Relaxed structures from a DFT study of interstitial H near the interface of Al2O3 on cation-terminated In0.5Ga0.5As(001)

They can include metastable forms and reference structures, such as a clean host or a free molecule. Learned potentials proposed many of the starting structures, and made any amorphous part.

A periodic cell (Al58As48Ga28H3In28O98, net moment 1 μB), relaxed in HSE06:
263
Lattice="11.849 0 0 0 11.7451 0 0.4268 0.5867 31.418" pbc="T T T"
In 6.527 5.652 0.02
In 0.513 0.111 0.075
Ga 9.099 3.141 0.068
O 7.886 10.596 0.124
Ga 2.682 3.318 0.229
In 11.433 6.626 0.269
In 6.161 0.068 0.457
Ga 2.949 9.182 0.841
Ga 8.988 9.284 0.839
As 4.417 4.749 1.512
As 7.672 1.824 1.648
As 10.28 4.716 1.641
As 7.555 7.475 1.748
As 1.711 1.686 1.828
As 1.571 7.489 1.808
As 10.579 10.786 1.871
As 4.46 10.639 2.007
In 0.079 3.243 3.108
In 5.966 3.289 3.068
Ga 9.059 0.39 3.207
Ga 3.139 6.114 3.165
Ga 8.923 6.086 3.232
In 6.039 8.982 3.283
In 0.128 9.137 3.303
Ga 3.049 0.369 3.39
As 1.718 4.678 4.602
As 7.678 10.565 4.607
As 4.509 1.826 4.703
As 10.349 1.861 4.701
As 7.558 4.648 4.686
As 4.377 7.612 4.722
As 10.351 7.589 4.651
As 1.719 10.573 4.785
In 6.088 0.277 6.112
Ga 3.08 3.273 6.111
In 0.135 6.151 6.109
Ga 9.018 9.099 6.097
In 11.927 0.34 6.151
Ga 8.964 3.25 6.178
In 6.021 6.162 6.159
Ga 3.075 9.111 6.215
As 1.699 1.837 7.569
As 7.629 1.753 7.639
As 4.428 4.699 7.623
As 10.37 4.71 7.613
As 1.69 7.627 7.628
As 7.656 7.648 7.577
As 4.476 10.596 7.613
As 10.35 10.569 7.595
Ga 3.083 0.383 8.994
Ga 9.007 0.282 9.089
In 6.034 3.243 9.092
In 11.953 3.243 9.103
Ga 3.075 6.173 9.072
Ga 9.013 6.189 9.067
In 6.084 9.116 9.051
In 11.941 9.112 9.074
As 1.678 10.7 10.416
As 4.435 1.778 10.548
As 7.635 4.729 10.548
As 4.515 7.607 10.485
As 10.37 1.743 10.572
As 1.689 4.744 10.563
As 10.377 7.623 10.575
As 7.643 10.565 10.567
Ga 3.147 9.24 11.699
In 6.067 0.333 12.012
Ga 3.046 3.25 11.987
Ga 8.971 3.222 12.003
Ga 8.979 9.06 12.028
In 11.963 0.278 12.064
In 11.871 6.078 12.081
In 6.057 6.177 12.071
H 2.169 8.325 12.745
As 4.425 10.545 13.329
As 1.666 1.841 13.483
As 7.626 1.812 13.496
As 4.426 4.673 13.485
As 10.345 10.495 13.497
As 10.315 4.602 13.561
As 7.665 7.604 13.579
As 1.364 7.326 13.925
Ga 3.077 0.276 14.736
Ga 8.991 0.287 14.888
In 5.977 9.144 14.873
In 5.962 3.189 15.006
In 11.927 3.214 15.11
Ga 3.073 6.016 15.052
Ga 9.003 6.061 15.081
In 11.703 9.023 15.199
As 1.601 10.708 16.214
As 4.506 1.456 16.339
As 7.449 10.756 16.307
As 4.5 7.568 16.377
As 10.363 1.582 16.499
As 7.618 4.541 16.537
As 1.766 4.629 16.567
As 10.321 7.414 16.757
Ga 2.887 9.046 17.412
Ga 8.711 9.097 17.529
Ga 3.076 2.852 17.683
In 6.396 6.443 17.812
In 0.411 0.486 18.025
Ga 8.86 2.814 18.012
O 1.521 7.989 18.159
In 6.088 0.386 18.289
In 0.496 6.175 18.325
O 7.322 8.17 18.415
O 1.628 2.077 18.639
O 7.842 1.489 18.937
O 4.351 3.315 18.971
H 9.63 3.709 19.024
O 2.821 10.01 19.091
O 8.738 10.153 19.141
O 3.384 6.006 19.527
O 4.345 0.702 19.602
Al 1.365 8.971 19.596
O 5.73 10.265 19.69
O 0.736 4.608 19.785
Al 4.59 4.823 19.81
O 6.076 5.82 19.799
Al 7.21 9.3 19.785
O 11.518 9.328 19.845
O 11.651 11.752 19.942
Al 1.172 2.943 20.103
Al 10.197 10.626 20.134
Al 4.043 10.792 20.147
O 11.819 6.95 20.476
Al 4.401 2.237 20.596
Al 8.033 1.469 20.76
O 11.483 2.488 20.837
O 6.297 2.198 20.914
Al 3.119 6.804 21.006
O 2.292 8.312 20.95
O 9.591 0.479 21.119
O 2.627 2.929 21.111
O 7.209 8.205 21.211
Al 0.483 5.505 21.262
Al 11.033 8.331 21.341
O 4.781 4.015 21.395
Al 6.22 6.702 21.365
O 9.616 9.521 21.412
O 8.593 3.089 21.507
Al 11.445 0.826 21.623
O 3.203 10.621 21.795
Al 6.735 3.681 21.92
O 7.373 11.926 21.934
Al 10.319 3.276 21.957
O 2.146 5.657 22.004
O 4.575 6.921 21.989
O 4.336 1.179 22.181
O 10.983 4.902 22.242
O 1.269 0.923 22.389
O 6.959 5.433 22.362
Al 3.096 4.08 22.45
O 9.923 7.38 22.471
Al 8.523 8.542 22.499
O 0.367 9.04 22.524
Al 2.181 9.245 22.466
Al 6.015 1.084 22.623
Al 9.01 11.488 22.81
Al 2.892 12.103 22.824
O 10.895 11.429 23.013
O 11.033 2.326 23.272
O 6.555 2.688 23.366
Al 10.308 6.026 23.497
O 1.632 3.744 23.616
O 2.911 8.098 23.628
O 4.183 4.756 23.705
O 8.582 9.955 23.663
Al 1.056 2.06 23.789
Al 3.833 6.56 23.806
O 7.633 7.682 23.84
Al 11.835 10.217 23.809
O 8.878 1.151 23.96
Al 7.309 5.982 24.046
O 1.819 10.326 24.059
O 8.979 5.175 24.249
O 6.209 0.457 24.388
O 2.822 1.281 24.361
O 11.78 6.357 24.444
Al 7.374 1.768 24.599
Al 1.211 5.107 24.73
O 5.302 6.813 24.739
Al 10.336 1.689 24.921
Al 8.204 8.94 25.095
Al 2.428 8.975 25.087
O 12.116 1.459 25.24
Al 5.062 4.667 25.248
O 11.055 9.559 25.236
O 6.823 4.79 25.25
O 2.654 5.943 25.251
O 6.384 9.551 25.399
O 9.505 7.569 25.552
Al 8.56 4.146 25.725
Al 11.429 7.771 25.704
O 10.264 3.367 25.805
Al 3.723 1.473 25.883
Al 5.423 8.165 25.893
Al 6.116 11.231 25.871
O 4.643 3.043 25.97
O 7.868 2.521 26.053
O 1.273 8.315 26.208
O 3.753 8.764 26.206
O 9.78 0.509 26.295
O 1.059 4.313 26.314
O 4.615 11.828 26.548
O 8.624 9.707 26.683
Al 10.317 10.513 26.692
Al 0.771 1.055 26.84
O 4.549 5.372 26.906
Al 2.641 5.114 27.017
O 2.424 1.494 27.123
Al 11.451 3.67 27.101
O 11.162 6.575 27.055
Al 9.399 6.663 27.057
O 6.594 7.481 27.082
O 12.128 11.183 27.059
O 6.985 12.062 27.221
O 8.73 5.064 27.258
Al 8.489 1.305 27.386
Al 2.629 8.102 27.588
Al 4.87 3.681 27.736
O 11.586 2.073 27.879
O 1.945 6.463 27.981
Al 7.658 8.852 28.025
Al 5.616 6.347 28.126
O 3.121 3.82 28.207
O 10.851 9.464 28.204
Al 12.136 6.214 28.448
O 4.191 7.575 28.399
O 6.09 9.716 28.434
Al 5.446 12.136 28.356
O 4.936 2.114 28.476
O 8.749 2.695 28.531
O 6.267 4.638 28.481
O 8.887 7.482 28.464
Al 0.401 10.412 28.605
Al 8.005 4.247 28.723
O 11.777 4.503 28.69
O 1.995 9.535 28.677
Al 3.107 1.965 28.754
O 9.271 12.091 28.849
O 3.744 11.916 29.138
Al 10.644 1.374 29.246
Al 10.016 8.49 29.45
Al 5.221 8.576 29.416
O 8.47 9.528 29.499
O 6.197 7.125 29.748
O 11.467 7.201 29.676
Al 3.058 10.486 29.748
O 11.809 11.757 29.724
Al 8.095 11.179 29.781
O 6.538 12.042 29.837
O 1.744 2.133 29.917
Al 0.662 3.538 30.018
O 8.324 4.773 30.439
O 10.91 2.678 30.555
O 4.208 9.393 30.569
H 4.157 3.263 30.678
O 1.509 4.647 31.066
O 10.463 8.81 31.174
O 2.181 10.793 31.236

A periodic cell (Al58As48Ga28H3In28O98, charge +1), relaxed in HSE06:
263
Lattice="11.849 0 0 0 11.7451 0 0.4268 0.5867 31.418" pbc="T T T"
In 6.519 5.637 0.017
In 0.504 0.103 0.064
Ga 9.092 3.13 0.071
O 7.874 10.584 0.124
Ga 2.67 3.306 0.228
In 11.425 6.609 0.268
In 6.148 0.054 0.453
Ga 2.933 9.165 0.839
Ga 8.975 9.271 0.836
As 4.401 4.737 1.512
As 7.656 1.81 1.648
As 10.266 4.707 1.647
As 7.538 7.463 1.747
As 1.695 1.672 1.827
As 1.551 7.476 1.814
As 10.564 10.776 1.868
As 4.443 10.627 2.004
In 0.061 3.227 3.103
In 5.945 3.271 3.063
Ga 9.038 0.373 3.202
Ga 3.116 6.093 3.163
Ga 8.902 6.074 3.231
In 6.017 8.966 3.276
In 0.099 9.122 3.301
Ga 3.028 0.353 3.386
As 1.697 4.653 4.612
As 7.649 10.552 4.608
As 4.484 1.811 4.707
As 10.326 1.848 4.698
As 7.533 4.634 4.684
As 4.347 7.6 4.717
As 10.317 7.582 4.662
As 1.696 10.556 4.782
In 6.059 0.259 6.11
In 11.902 0.324 6.136
Ga 3.055 3.244 6.124
In 0.111 6.137 6.094
In 5.986 6.145 6.141
Ga 8.975 9.089 6.105
Ga 8.939 3.237 6.167
Ga 3.047 9.093 6.209
As 7.601 1.742 7.634
As 1.676 1.791 7.588
As 4.404 4.688 7.629
As 10.341 4.703 7.603
As 1.664 7.609 7.628
As 7.585 7.644 7.584
As 4.442 10.578 7.62
As 10.32 10.567 7.593
Ga 3.054 0.334 9.023
Ga 8.96 6.179 9.028
Ga 8.974 0.277 9.078
In 6.007 3.226 9.085
In 11.923 3.224 9.075
Ga 3.043 6.154 9.069
In 6.014 9.098 9.084
In 11.905 9.096 9.051
As 7.61 4.724 10.536
As 10.314 7.619 10.528
As 1.64 10.637 10.462
As 10.341 1.747 10.56
As 4.411 1.761 10.554
As 1.671 4.707 10.55
As 4.425 7.596 10.55
As 7.608 10.557 10.56
Ga 3.042 9.178 11.828
In 6.046 0.321 12.009
In 11.926 0.282 12.045
Ga 3.009 3.216 11.985
Ga 8.984 3.256 11.988
In 11.868 6.115 11.989
Ga 8.958 9.066 12.006
In 6.063 6.192 12.059
As 1.427 7.933 13.277
As 4.401 10.525 13.352
As 1.655 1.812 13.483
As 7.63 1.825 13.472
As 4.463 4.632 13.463
As 10.361 4.656 13.545
As 10.293 10.532 13.481
As 7.672 7.604 13.571
H 2.413 7.077 14.079
Ga 3.084 0.283 14.757
Ga 8.975 0.316 14.889
In 6.016 9.159 14.864
In 6.006 3.171 15.019
In 11.926 3.202 15.074
Ga 9.03 6.084 15.067
In 11.737 9.1 15.118
Ga 3.384 5.799 15.282
As 1.624 10.717 16.234
As 4.523 1.465 16.346
As 7.459 10.772 16.316
As 4.574 7.598 16.431
As 10.377 1.591 16.495
As 7.667 4.548 16.527
As 1.724 4.653 16.568
As 10.399 7.447 16.689
Ga 2.903 9.049 17.431
Ga 8.772 9.126 17.513
Ga 3.089 2.857 17.686
In 6.489 6.433 17.847
In 0.415 0.496 18.039
Ga 8.888 2.815 18.027
O 1.536 8.009 18.171
In 6.109 0.39 18.313
In 0.495 6.215 18.372
O 7.407 8.173 18.409
O 1.627 2.105 18.62
O 7.863 1.496 18.94
O 4.358 3.332 18.962
H 9.651 3.725 19.028
O 2.855 10.017 19.095
O 8.776 10.179 19.12
O 3.391 6.018 19.524
O 4.364 0.707 19.6
Al 1.387 9.001 19.609
O 5.768 10.27 19.677
O 0.742 4.62 19.782
Al 4.596 4.835 19.815
O 6.089 5.827 19.805
Al 7.258 9.308 19.782
O 11.54 9.341 19.851
O 11.668 11.77 19.951
Al 1.177 2.954 20.103
Al 10.218 10.643 20.146
Al 4.075 10.796 20.159
O 11.809 6.946 20.468
Al 4.414 2.245 20.603
Al 8.042 1.477 20.769
O 11.488 2.502 20.831
O 6.307 2.208 20.908
Al 3.126 6.806 21.011
O 2.297 8.315 20.953
O 9.601 0.486 21.124
O 2.635 2.932 21.103
O 7.221 8.208 21.201
Al 0.482 5.507 21.273
Al 11.039 8.337 21.344
O 4.785 4.018 21.393
Al 6.229 6.71 21.379
O 9.613 9.517 21.394
O 8.6 3.096 21.508
Al 11.45 0.85 21.651
O 3.222 10.617 21.795
Al 6.745 3.684 21.928
O 7.378 11.928 21.931
Al 10.324 3.283 21.961
O 2.148 5.657 21.998
O 4.581 6.921 21.988
O 4.344 1.177 22.177
O 10.984 4.906 22.252
O 1.283 0.924 22.39
O 6.961 5.434 22.367
Al 3.097 4.081 22.453
O 9.934 7.386 22.471
Al 8.531 8.543 22.499
O 0.375 9.04 22.524
Al 2.192 9.245 22.473
Al 6.021 1.079 22.633
Al 9.014 11.492 22.817
Al 2.902 12.098 22.828
O 10.9 11.421 23.012
O 11.043 2.303 23.253
O 6.559 2.683 23.367
Al 10.304 6.036 23.512
O 1.635 3.744 23.613
O 2.919 8.096 23.629
O 4.188 4.752 23.705
O 8.59 9.955 23.659
Al 1.077 2.055 23.798
Al 3.84 6.557 23.82
O 7.639 7.684 23.832
Al 11.843 10.214 23.813
O 8.881 1.156 23.959
Al 7.295 5.989 24.058
O 1.83 10.326 24.055
O 8.974 5.178 24.251
O 2.83 1.281 24.362
O 11.786 6.359 24.444
O 6.214 12.197 24.389
Al 7.375 1.766 24.608
Al 1.214 5.108 24.733
O 5.322 6.813 24.731
Al 10.341 1.684 24.923
Al 8.21 8.939 25.094
Al 2.437 8.974 25.09
O 12.121 1.456 25.239
Al 5.067 4.643 25.249
O 2.661 5.942 25.249
O 11.06 9.556 25.236
O 6.823 4.778 25.251
O 6.392 9.546 25.396
O 9.511 7.563 25.544
Al 8.563 4.143 25.722
Al 11.437 7.771 25.706
O 10.27 3.365 25.791
Al 3.724 1.463 25.891
Al 5.432 8.161 25.895
Al 6.118 11.224 25.873
O 4.649 3.027 25.972
O 7.873 2.518 26.059
O 1.28 8.314 26.206
O 3.762 8.757 26.205
O 9.781 0.504 26.292
O 1.064 4.309 26.312
O 4.615 11.815 26.548
O 8.629 9.7 26.683
Al 10.319 10.509 26.696
Al 0.77 1.052 26.844
O 4.554 5.361 26.9
Al 2.646 5.109 27.021
O 2.424 1.488 27.125
Al 11.451 3.668 27.096
O 11.167 6.572 27.053
Al 9.404 6.657 27.052
O 6.602 7.472 27.08
O 12.127 11.179 27.059
O 6.983 12.058 27.219
O 8.74 5.055 27.256
Al 8.49 1.295 27.386
Al 2.633 8.097 27.588
Al 4.874 3.672 27.739
O 11.582 2.072 27.877
O 1.948 6.458 27.979
Al 7.662 8.842 28.025
Al 5.621 6.338 28.122
O 3.125 3.815 28.209
O 10.853 9.458 28.206
Al 12.138 6.21 28.447
O 4.196 7.565 28.393
O 6.092 9.706 28.435
Al 5.443 12.127 28.356
O 4.936 2.105 28.477
O 8.771 2.686 28.533
O 6.275 4.628 28.476
O 8.891 7.473 28.461
Al 0.401 10.41 28.607
Al 8.014 4.236 28.72
O 11.777 4.5 28.687
O 1.996 9.53 28.674
Al 3.106 1.959 28.758
O 9.265 12.078 28.844
O 3.742 11.91 29.141
Al 10.626 1.38 29.241
Al 10.017 8.482 29.45
Al 5.221 8.566 29.416
O 8.471 9.518 29.5
O 6.197 7.113 29.747
O 11.469 7.194 29.676
Al 3.057 10.478 29.747
O 11.799 11.758 29.72
Al 8.09 11.168 29.778
O 6.534 12.033 29.835
O 1.742 2.13 29.918
Al 0.654 3.532 30.017
O 8.32 4.76 30.44
O 10.903 2.675 30.558
O 4.204 9.38 30.57
H 4.151 3.248 30.686
O 1.499 4.64 31.07
O 10.454 8.793 31.179
O 2.171 10.78 31.233
